{"formula": "elemental silicon-I", "case": "substitutional iridium atom, charge 0, spin 1/2, about C3v symmetry, nucleus: Si with 1 Ir at 2.31 Å and 3 Si at 2.35 to 2.39 Å, 2.31 Å from the atom with the most spin, mean of 3 alike", "xc": "r2SCAN on HSE06 geometries", "spin density integrated over the atom's Voronoi cell [electrons]": 0.045}